Simulation summary

| formula | symmetry | method | result |
|---|---|---|---|
| Zr5Rh | Cmcm | DFT-r2SCAN | formation enthalpy -0.26 eV per atom |
| AgCdF3 | R3c, rhombohedral | DFT-r2SCAN | theoretical density 6.14 g/cm^3; E_compound − E_competing phases 45 meV per atom; cohesive energy Ec 3.23 eV per atom |
| Cu2ZnSiTe2Se2 | P1, triclinic | DFT-HSE06 | calculated band-gap energy 1.69 eV |
| AsTe | Fm-3m, cubic | DFT-r2SCAN | shear modulus 24 GPa; Young's modulus of elasticity 65 GPa |